A substitutional F impurity at the O site (FO) in TiSn2O4 (P4_2/mbc, tetragonal) (site multiplicity 8, Wyckoff letter h, frac. coords 0.1 0.62 0) was studied in r²SCAN with HSE06 band edges, where its transition level ε(+/0) measured from the VBM equals 1.40 eV and its transition level ε(+/0) measured down from the CBM equals 0.55 eV.

Within r²SCAN with HSE06 band edges, a substitutional F impurity at the S site (FS) in BiGa2S4 (P4/nnc, tetragonal) (remark: further charges may be stable) is found to have a FWHM at 300 K of the luminescence from hole capture by a centre of charge -1 of 0.56 eV.

Within r2SCAN, a dilute Al solute in Ir3Se8 (R-3, rhombohedral) (remark: it replaces Ir; with a chemical potential of -1.3 eV for the replaced atom) is found to have a solution enthalpy referenced to the pure solute element of -1.93 eV.

Within r2SCAN, a neutral missing Nb atom (VNb) in μ-Nb6Co7 (R-3m, rhombohedral) (Nb-rich chemical potential, lattice site 6c, frac. coords. [0, 0, 0.45]) is found to have an unrelaxed defect formation energy of 3.03 eV and a change in net magnetic moment of 0.0 Bohr magnetons.

A neutral missing P atom (VP) in BaGe2P2 (P4_2mc, tetragonal) (P-rich) was studied in r2SCAN, where its defect formation energy equals 1.81 eV.

Within r2SCAN, the (110) surface of diamond-cubic Ge (Fd-3m) (ending in half a plane of Ge over Ge, from the bulk band edges) is found to have an E_vac − E_CBM of 4.50 eV. As measured, Ge (diamond structure, Fd-3m) has an electron affinity of 4 eV (298 K).

Within HSE06, F on O's site in KNa2P3O9 (P-1) (site 2i at 0.39 0.11 0.23) is found to have a transition level ε(+/-) measured from the VBM of 4.60 eV and a transition level ε(+/-) measured down from the CBM of 2.56 eV.

Within r²SCAN+rVV10, the (100) surface of C14H20CoCuN4O12 (P-1) (ending in O over H and HO) is found to have a mean of the two principal surface stresses (tension positive) of 0.1 N/m.

The (101) surface of ThAu2Si2 (I4/mmm, tetragonal) (a half layer of Th termination above Au) was studied in r2SCAN, where its electron work function equals 3.46 eV.

Within r2SCAN, a neutral missing Zn atom (VZn) in beta-Zn2P2O7 (C2/m, monoclinic) (Zn-rich) is found to have an unrelaxed defect formation energy of 8.04 eV and a change in net magnetic moment of 0.0 Bohr magnetons.

Within r²SCAN with HSE06 band edges, P on Si's site in Cu2SiSeS2 (Imm2) is found to have an emission linewidth at 300 K for electron capture by the +1 charge state of 0.31 eV.

A substitutional N impurity at the O site (NO) in In2SnO5 (Cmcm, orthorhombic) (multiplicity 4, Wyckoff letter c, fractional position 0, 0.75, 0.25) was studied in r²SCAN with HSE06 band edges, where its N_unpaired (q = +1) equals 2, its N_unpaired (q = 0) equals 1 and its N_unpaired (q = -1) equals 0.00.

A Sb-on-Ga antisite defect (SbGa) in Ga2SbP (I-42d, tetragonal) was studied in r²SCAN with HSE06 band edges (remark: further charges may be stable), where its transition level ε(2+/+) measured from the VBM equals 0.43 eV, its transition level ε(2+/+) measured down from the CBM equals 1.17 eV, its transition level ε(+/0) measured from the VBM equals 0.78 eV, its transition level ε(+/0) measured down from the CBM equals 0.82 eV, its transition level ε(0/2-) measured from the VBM equals 1.56 eV and its transition level ε(0/2-) measured down from the CBM equals 0.04 eV.

Within HSE06, the (100) surface of X1-Lu2SiO5 (O termination above LuO, from the bulk band edges) is found to have an E_vac − E_CBM of 0.87 eV.

A neutral O vacancy in Y2Cu2O5 (Pnma) (site 4c at 0.25 0.25 0.12, O-rich) was studied in r2SCAN, where its defect formation energy equals 1.64 eV.

Within r²SCAN+rVV10 with HSE06 band edges, a Ca-on-Sr antisite defect (CaSr) in SrCaTeSe (R3m, rhombohedral) (at the defect's most favorable μ limit) is found to have an E_form at the VBM (q = 0) of -0.02 eV.